[ωB97M-V//PBE0-D3(BJ)] gas-phase reaction TeCl(NH2) → TeCl + NH2 (remark: not checked against measurements; spin-orbit coupling is treated only roughly): bond dissociation enthalpy at 298 K = 232.1 kJ/mol, Gibbs energy of reaction at 298 K and 1 bar = 190 kJ/mol, Gibbs energy of reaction at 500 K and 1 bar = 161 kJ/mol, Gibbs energy of reaction at 700 K and 1 bar = 133 kJ/mol
[PBEsol] α-cristobalite SiO₂(101) with a single-silanol density of 4.9 nm⁻², band of the O-H stretch of weakly hydrogen-bonded OH bonded to Si (one mode per cell) at the reacting site after the step O-H* + SiMe2(NMe2)2 → O-SiMe(NMe2)2* + CH4, cell area 1.6 nm² (remark: the product may have lower forms): mean length of the stretching bonds = 0.980 Å
[DD-RSH-CAM] 3C-carborundum, lead replacing carbon: highest stable charge = 3 e, lowest stable charge = 0.00 e
[PBEsol] Si at the coincidence interface of Rh(111) with N-terminated WC-type TaN(0001), one solute atom per 1.00 nm², matched at 16:13 surface cells, rotated by 13.9°, TaN strained by 1.5% and 1.5% (remark: the same calculation in r2SCAN missed its lab check; an idealized interface, with no sites tried inside the TaN; the fracture surfaces are metastable): Rice-Wang change in the work of separation per solute atom (negative if embrittling) (solute on the TaN fracture surface) = 0.21 eV
[r2SCAN+rVV10] vacuum-separated Hf₀.₅Zr₀.₅O₂ (110) slab containing 12 cation planes and constructed from the tetragonal structure (space group P42/nmc), bare slab with cations ordered in alternating Hf and Zr planes, Miller indices for a 3.6 × 3.6 × 5.2 Å cell (remark: not checked against measurements; it may have no barrier to the lower form; only metastable): mean bond length in cation layer 7 (counted from the face with the higher vacuum level) = 2.147 Å, mean bond length in cation layer 8 (counted from the face with the higher vacuum level) = 2.158 Å, mean bond length in cation layer 9 (counted from the face with the higher vacuum level) = 2.146 Å, mean bond length in cation layer 10 (counted from the face with the higher vacuum level) = 2.135 Å, mean bond length in cation layer 11 (counted from the face with the higher vacuum level) = 2.119 Å, mean bond length in cation layer 12 (counted from the face with the higher vacuum level) = 2.056 Å
[HSE06] cation-deficient wurtzite ZnO with 2.08% of cation sites vacant to compensate Sc on 4.17% of cation sites, fully relaxed, single Zn₄₅Sc₂O₄₈ SQS (remark: not checked against measurements): longitudinal sound speed along c at open circuit = 6.02 km/s
[RPBE//r2SCAN+rVV10] initially bare Si0.5Ge0.5(100), with buckled dimers (p(2×2)), after adsorbing 4.9 F per nm², removal of one surface atom as SiF3(g), 1.23 nm² surface cell (remark: not checked against measurements; a rebuilt layer, which a real surface needn't reach; an upper bound; one random arrangement of the alloy): removal energy (at the easiest site found, with any ligands taken from the surface) = 2.34 eV
[rev-vdW-DF2] bare (110)-oriented tungsten surface, ordered monolayer of the alkyne C20H38 (R-C≡CH → RCC* + ½ H2, R = octadecyl), packing density 4.04 molecules/nm², 2 per supercell (remark: this kind of calculation missed its lab check; such tilts were far too large): mean tilt of the tails from the surface normal = 44.5 degrees
[r2SCAN+rVV10//rev-vdW-DF2] SiI₂OH on Si-terminated tetragonal MoSi₂(112) (remark: the same calculation in rev-vdW-DF2 missed its lab check; some starts fell apart, so it may be short-lived): formation energy (against H2O(g), SiH4(g), HI(g) and H2(g)) = -3.79 eV
[r²SCAN] elemental rhodium (Rh) [Fm3̄m], uniaxial deformation normal to the (100) planes, Poisson effect suppressed: longitudinal modulus (at small strain) = 450 GPa
[HSE06] an O vacancy with added 2 H near the interface of amorphous Al2O3 on amorphous In3GaZn2O8, 2.6 Å into the amorphous In3GaZn2O8 from interface 1 (remark: one site in one model; the passivant doesn't stay bonded at the defect; this method missed its lab check): isotropic In-115 hyperfine coupling of the atom with the most spin (charge state +3) = 6928.7 MHz
[r2SCAN+rVV10] polar orthorhombic (space group No. 29, Pca2_1) ZrO₂ containing V on 12.5% of cation sites and compensating cation-site vacancies on 3.12% of cation sites, fully relaxed, single Zr₂₇V₄O₆₄ SQS: density = 5.658 g/cm³, effective polar phonon frequency = 280 cm-1
[LAK on r2SCAN geometries] a-In–Ga–Zn–O with cation ratio In:Ga:Zn = 1:1:4, O atom (bonded to 1 In, 1 Ga and 1 Zn; 2.55 Å from the defect) at an O vacancy holding two H (charge +2; as one H on metal and a hydroxyl; the missing O was bonded to 2 Ga and 1 Zn; nearest metals Ga at 1.8 Å, Zn at 1.9 Å, Ga at 2.0 Å, Ga at 3.2 Å and Ga at 3.4 Å) (remark: such values missed their lab check; a learned potential made the glass): quadrupole coupling C_Q of ¹⁷O = -4.18 MHz
[r²SCAN] amorphous InGaZnO₄, O atom (bonded to 2 In and 1 Ga; to 2 In and 1 Zn without the defect; 2.69 Å from the defect) at interstitial H (charge -1; as a hydroxyl; nearest metals Ga at 2.3 Å, In at 2.4 Å, Ga at 2.4 Å, Ga at 2.6 Å and In at 3.0 Å) (remark: not checked against measurements; a learned potential made the glass; metals trap two of the electrons, and in HSE06 such forms are almost never as stable as charge +1; includes a lasting rearrangement of the glass; without the cell's charged background, about 0.2 eV higher per unit of positive charge; with the core hole its sign may differ): initial-state O 1s binding-energy shift (relative to its element's mean in the defect-free film) = -0.04 eV, initial-state O 1s binding-energy shift (relative to the same atom without the defect) = 0.37 eV
[PBE0-D3(BJ)//ωB97X-D3(BJ)] gaseous Ge(NH2)3, name: triamidogermanium (remark: not checked against measurements): vertical ionization energy = 7.24 eV, adiabatic ionization energy = 6.08 eV, vertical electron affinity = 0.69 eV, adiabatic electron affinity = 1.38 eV, anion vertical detachment energy = 1.88 eV
[rev-vdW-DF2//r2SCAN+rVV10] Si (001) 2x1 (clean surface), reaction NH3(g) → NH2* + H* (dissociative adsorption) at facing atoms of two dimer rows (bare Si and bare Si), 2.36 nm² supercell (remark: not checked against measurements; the path was followed in a higher electronic state): reaction energy (from the separated reactants to the product) = -1.75 eV
[ωB97M-V//ωB97X-D3(BJ)] gas-phase dissociative electron attachment e⁻ + Si(vinyl)3 → Si(vinyl)2 + C2H3⁻ (remark: not checked against measurements): thermochemical threshold energy at 0 K = 2.15 eV
[RPBE//rev-vdW-DF2] CH₃NC(CH₃)NCH₂* on Ru(0001) (remark: the same calculation in rev-vdW-DF2 missed its lab check on binding energies): harmonic free energy of adsorption at 10 Pa (200 °C) = -0.27 eV, harmonic free energy of adsorption at 10 Pa (300 °C) = 0.02 eV, harmonic free energy of adsorption at 10 Pa (400 °C) = 0.32 eV
[B2GP-PLYP-D3(BJ)//ωB97X-D3(BJ)] gas-phase dissociation MoCl(NCMe) → MoCl + MeCN, NCMe: acetonitrile (remark: not checked against measurements; a ground state's spin is unsure): bond dissociation energy at 0 K = 1.46 eV
[HSE06] near-interfacial V_O defect containing 2 added F atoms, a-Al₂O₃ on a-InGaZn₄O₇, in the amorphous Al₂O₃, 0.2 Å away from interface 1 (remark: one site in one model): net spin moment (charge state +1) = 1 μB, largest Hirshfeld spin of one atom, on O (charge state +1) = 0.63 μB
[PBEsol on HSE06 geometries] monoclinic hafnium(IV) oxide, complex of silicon replacing hafnium and a vacant oxygen site, charge +1, spin 1/2, on the O site with 3 Hf at a mean 2.08 Å, about C1 symmetry, nucleus: Hf with 6 O at 2.02 to 2.24 Å, with the most spin (remark: this charge is never the stable one): net spin on the atom (in its Voronoi cell) = 0.302 electrons
[r²SCAN] amorphous In-Ga-Zn oxide (In:Ga:Zn = 2:1:2), O atom (bonded to 1 In and 3 Zn; 2.98 Å from the defect) at an O vacancy (charge 0; the missing O was bonded to 1 In, 1 Ga and 1 Zn; nearest metals Ga at 1.6 Å, Zn at 1.6 Å, In at 2.0 Å, In at 3.5 Å and Ga at 3.6 Å) (remark: not checked against measurements; a learned potential made the glass; with the core hole its sign may differ): initial-state O 1s binding-energy shift (relative to its element's mean in the defect-free film) = -0.32 eV, initial-state O 1s binding-energy shift (relative to the same atom without the defect) = 0.10 eV
[HSE06 on r2SCAN geometries] GaAs [F-43m], Te on As's site at the As core of the 30° Shockley partial, Burgers vector 1/6⟨112⟩, line along ⟨110⟩, glide plane (111), core structure: glide set, with its core atoms paired along the line, one defect per 16.0 Å of line (remark: the same calculation in r2SCAN missed its lab check in Si; the core shifts or is rebuilt, so it depends on the defects' spacing; includes the potential of a charged line, which depends on the cell): binding energy to the dislocation (positive if they attract, Fermi level at mid-gap, charge -1 at the core and +1 in the bulk) = 0.39 eV, binding energy to the dislocation (positive if they attract, charge +1) = 0.03 eV
[scalar-relativistic MP2] pair of neutral S and Rb atoms in vacuum, lowest state found, E(AB) − E(A) − E(B) (remark: not checked against measurements): interaction energy (0.2 Å apart) = 10960.6 eV, interaction energy (0.25 Å apart) = 6725.5 eV, interaction energy (0.3 Å apart) = 4379.2 eV, interaction energy (0.35 Å apart) = 3015.3 eV, interaction energy (0.4 Å apart) = 2177.1 eV, interaction energy (0.45 Å apart) = 1608.9 eV
[optB88-vdW//rev-vdW-DF2] reaction P2* → 2 P* on Si-terminated MnP-type RhSi(011) (axes b < a < c) (remark: the same calculation in rev-vdW-DF2 missed its lab check): activation barrier from the adsorbed reactant = 0.42 eV
[rev-vdW-DF2] Co(0001), with a full layer of H in fcc hollows, band of the up-and-down vibration of H bonded to three Co (mixed with the in-plane vibration of H bonded to three Co; 16 modes per cell), cell area 0.8 nm² (remark: such values missed their lab check in r2SCAN+rVV10): harmonic wavenumber (intensity-weighted mean) = 1210 cm-1
[ωB97M-V/SMD//B3LYP-D4] Si-Si cleavage by aqueous HF/HCl in silicon modeled as the SiH₂(SiH₃)-SiH₃ cluster, 3 additional explicit water molecules, 1 M preassociated etchant, direct pathway without adduct formation (remark: this method missed its lab check): gas-phase electronic part of the Gibbs energy barrier at 25 °C = 97.9 kJ/mol, continuum solvation part of the Gibbs energy barrier at 25 °C = -20.0 kJ/mol, zero-point part of the Gibbs energy barrier at 25 °C = 4.3 kJ/mol, thermal enthalpy part of the Gibbs energy barrier at 25 °C = 1.5 kJ/mol, entropic (-TΔS) part of the Gibbs energy barrier at 25 °C = 48.8 kJ/mol
[r2SCAN+rVV10] organosilicate glass (SiCOH) with CH3/Si = 2/3 (Si₂₇C₁₈O₄₅H₅₄ model), one Ar atom (remark: not checked against measurements; the glass is a bond-switching model; in some cells what the saddle joins is unconfirmed, or the top is approximate, as no saddle converged): barrier to permeation (highest point of the easiest path through the glass, relative to the free gas, median over 5 cells) = 0.15 eV, barrier to permeation with zero-point energy (highest point of the easiest path through the glass, relative to the free gas, median over 5 cells) = 0.17 eV, barrier to diffusion (highest point of the easiest path through the glass, relative to the lowest site, median over 5 cells) = 0.37 eV, barrier to diffusion with zero-point energy (highest point of the easiest path through the glass, relative to the lowest site, median over 5 cells) = 0.37 eV
[r2SCAN+rVV10] wurtzite AlN with 8.33% Ca and 8.33% Zr on the cation sublattice, (0001) film, equibiaxial strain -3%, one SQS realization, cell contents Al₄₀Ca₄Zr₄N₄₈: effective coordination number of N = 3.7, mean bond length of N = 1.893 Å
[ωB97M-V/SMD//B3LYP-D4 with no outer waters] aqueous conversion of [Fe(C2H6NO)(H2O)4]²⁺ (octahedral, sextet, ligand bound by 1 alcohol O and 1 amine N) to [Fe(C2H7NO)(OH)(H2O)3]²⁺ (octahedral, sextet, ligand bound by 1 alcohol OH and 1 amine N, protonated at coordinated alcohol O), balanced by liquid water; ligand, in any protonation state: ethanolamine (remark: not checked against measurements): standard Gibbs energy change at 25 °C = 0.0 kJ/mol
[ωB97X-D3(BJ)] gaseous TaHCl2⁻, quartet, anion of: dichlorohydridotantalum (remark: a ground state's spin is unsure): harmonic wavenumber (mode 1 of 6 in ascending order) = 64 cm-1, harmonic wavenumber (mode 2 of 6 in ascending order) = 126 cm-1, harmonic wavenumber (mode 3 of 6 in ascending order) = 303 cm-1, harmonic wavenumber (mode 4 of 6 in ascending order) = 312 cm-1, harmonic wavenumber (mode 5 of 6 in ascending order) = 415 cm-1, harmonic wavenumber (mode 6 of 6 in ascending order) = 1647 cm-1
[harmonic transition-state theory on rev-vdW-DF2] the reaction HBr* → Br* + H* on Mo(110) precovered with 3.6 Br per nm², 1.12 nm² cell (remark: this method missed its lab check on clean surfaces' barriers; any barrier to entering the layer is left out; the saddle is mainly another motion than the bond's breaking): log10 of the reaction probability per collision from the gas (300 °C, if the layer doesn't block it) = 0.0